Simulation summary

tetragonal Tl₂At₃ [I4₁/amd] by r²SCAN => elastic stiffness constant C44 4.09 GPa, ν (Hill average) 0.355, speed of sound (longitudinal, polycrystalline) 1.812 km s⁻¹, transverse elastic wave velocity in the polycrystal 0.858 km s⁻¹, Debye temperature derived from elastic moduli 82.37 K
cubic magnesium zinc oxide Mg₃ZnO₄ [Pm-3m], +2% biaxial strain in the (001) plane by PET-MAD-S 1.6 (machine-learned potential) => atomic volume 10 Å³/atom
Ta4Se3S5 [P3m1], on the lattice of Pd4Se3S5 by mBEEF => average DOS within approximately ±0.4 eV of the Fermi level 0.616 states/eV per atom
Ru3Ni3Ge2Si [P-62m] by MACE-MPA-0 (machine-learned potential) => incompressibility 204 GPa